DFT results

r²SCAN predicts that NbMo₂C (space group I4/mmm, #139) has a density of 8.87 g cm⁻³, an E_coh per atom of 6.62 eV atom⁻¹ and a density of states at the Fermi level of 0.383 per eV per atom. LDA predicts that Pd₂Ga (space group Pnma, #62) has a density of 11.24 g cm⁻³ and a density of states at the Fermi level of 0.41 per eV per atom. r²SCAN gives K₂TaSbO₆ (space group R3̄m, #166) a density of 6.31 g cm⁻³, a ΔE vs. competing phases of 25 meV atom⁻¹ and an E_coh per atom of 5.26 eV atom⁻¹. r²SCAN predicts that Na₂HoIn₃ (space group P3̄m1, #164) has a density of 6.01 g cm⁻³ and a density of states at the Fermi level of 0.445 per eV per atom. r2SCAN+rVV10 gives AcMgSnH (space group P3m1) a density of 6.77 g cm⁻³ and an E_coh per atom of 3.58 eV atom⁻¹. PBE predicts that LiBa₂AgAs₂ (space group P6̄m2, #187) has a density of 5.35 g cm⁻³, a ΔE vs. competing phases of 1 meV atom⁻¹ and an E_coh per atom of 3.21 eV atom⁻¹. r²SCAN predicts that SrIr₂Ge (space group R3̄m, #166) has a density of 10.14 g cm⁻³, an E_coh per atom of 5.30 eV atom⁻¹ and a density of states at the Fermi level of 0.72 per eV per atom. In experiments on TaB2 (P6/mmm), the density is 12.58 g/cm³ and the cohesive energy is 502.9 kcal/mol, or 7.269 eV per atom (derived from formation enthalpy at 298 K). r²SCAN gives AlB2-type tantalum diboride (space group P6/mmm, #191) a density of 12.30 g cm⁻³, a ΔE vs. competing phases of 64 meV atom⁻¹, an E_coh per atom of 7.46 eV atom⁻¹ and a density of states at the Fermi level of 0.31 per eV per atom. r²SCAN predicts that Y2Pt2In (space group P4/mbm) has a density of 10.31 g cm⁻³, a ΔE vs. competing phases of 31 meV atom⁻¹, an E_coh per atom of 5.59 eV atom⁻¹ and a density of states at the Fermi level of 0.59 per eV per atom. r²SCAN gives SrCaTl₁₄ (space group P6̄m2, #187) a density of 10.39 g cm⁻³, a ΔE vs. competing phases of 18 meV atom⁻¹, an E_coh per atom of 2.20 eV atom⁻¹ and a density of states at the Fermi level of 0.53 per eV per atom. r2SCAN+rVV10 predicts that BaTl₂Se (space group P4/mmm, #123) (non-spin-polarized) has a density of 7.97 g cm⁻³, an E_coh per atom of 3.50 eV atom⁻¹ and a density of states at the Fermi level of 0.322 per eV per atom. r2SCAN+rVV10 gives Rh₃CuSb₂ (space group P3̄m1, #164) a density of 10.90 g cm⁻³, an E_coh per atom of 4.77 eV atom⁻¹ and a density of states at the Fermi level of 0.683 per eV per atom.